DFT results

According to HSE06+SOC, Ca₂AgTaO₆ (P2₁/m, no. 11) has a undoped carriers of each sign (900 K) of 1.7e+16 per cm³.